Computed values

[OFR2] zinc-blende GaSb [F-43m], Rh substituting for Ga, 1 in 16 (remark: doubtful: it includes the strain energy of another functional's geometry): substitution energy = 1.32 eV
[r2SCAN] hexagonal Al3CuNb2(10-10) surface [No. 194], d_slab = 13.3 Å: work function = 4.19 eV
[r²SCAN+rVV10] trigonal La2Pt6Zn [No. 164] (remark: doubtful: it includes the strain energy of another functional's geometry): formation energy = -0.96 eV/atom
[PET-OMat-S+D3(BJ) (machine-learned potential)] cubic PbPdTi [No. 216], neutral Pb vacancy defect, 24-atom simulation cell, with respect to the elemental phases: formation energy = 3.04 eV
[r²SCAN+D3(BJ)] hexagonal Ta2Zr [No. 194], Ti at the Ta position (6-fold site), 1/24 substitution: density of states within about 0.4 eV of the Fermi level = 1.475 states/eV per atom
[HSE06] hexagonal HfInPd(10-10) surface [No. 189], d_slab = 19.7 Å (remark: doubtful: it includes the strain energy of another functional's geometry): surface energy = 1.79 J/m2
[LDA] NpIrSn [P-62m], Bi substituting for Sn, 1 in 9 (remark: doubtful: it includes the strain energy of another functional's geometry): substitution energy = 0.86 eV
[PBEsol] delafossite copper indium oxide, Be at the In position, 1/7 substitution: lattice constant a = 3.234 Å, lattice constant c = 17.41 Å, mean distance from the doped site to its 6 nearest neighbours = 2.174 Å, change in volume per atom = -3.588 %
[HSE06] LaZn5Ga7 [C2], neutral O interstitial, 26-atom cell, from the pure elements (remark: doubtful: it includes the strain energy of another functional's geometry): formation energy = -1.66 eV
[PBEsol] monoclinic CuRh5(110) surface [No. 12], d_slab = 10.2 Å: calculated band gap = 0.00 eV
[HSE06] rhombohedral La2MgMnO6 [No. 148]: calculated band gap = 4.02 eV
[PBEsol] HfTiCoIn [P4mm]: volume = 16.8 Å³/atom
[HSE06] trigonal Ni12Si7Zr2 [No. 147], Sb at the Si position (6-fold site), 1/14 substitution: substitution energy = 1.01 eV
[MACE-MPA-0 (machine-learned potential)] rhombohedral AgAl3Ni [No. 160]: bulk modulus = 95 GPa
[HSE06+D3] trigonal AsGaSiTe [No. 156], two-dimensional (2D) nanosheet, 3-layer stack (remark: doubtful): electron affinity = 4.65 eV
[PBEsol] body-centered cubic sodium, substitutional Zr dopant, 1/32 substitution (remark: doubtful: the k-mesh, or the interpolation on it, may be too coarse): density of states within about 0.4 eV of the Fermi level = 0.664 states/eV per atom
[r2SCAN] hexagonal ordered In1.5Al0.5O3(11-20) surface [No. 187], d_slab = 5.1 Å: electron affinity = 4.50 eV
[r²SCAN+SOC] rock-salt GaN [Fm-3m], Hf substituting for Ga, 1 in 27: substitution energy = -2.78 eV
[PBEsol] monoclinic BaNpO8P2 [No. 15], neutral Np vacancy defect, 48-atom simulation cell, with respect to the elemental phases: formation energy = 9.91 eV
[vdW-DF3-opt2] tetragonal BrInO4Sb2 [No. 123], neutral H interstitial defect, 32-atom simulation cell, with respect to the elemental phases (remark: doubtful: it includes the strain energy of another functional's geometry): formation energy = 1.68 eV
[r2SCAN] tetragonal AgPd2Sc2 [No. 127], neutral Sc-on-Ag antisite, 30-atom supercell: density of states within about 0.4 eV of the Fermi level = 0.683 states/eV per atom
[r2SCAN] monoclinic ordered Ga0.4Al0.6As(010) surface [No. 8], d_slab = 8.0 Å: electron affinity = 4.05 eV
[r2SCAN] rhombohedral ordered ZnS0.25Se0.25Te0.5 [No. 160], Br at the Se position (site 2 of 2), 1/6 substitution: calculated gap between filled and empty levels = 0.000 eV
[TM] rhombohedral scandium monochloride [No. 166], two-dimensional (2D) nanosheet, thickness 1 layer: density of states within about 0.2 eV of the Fermi level = 1.752 states/eV per atom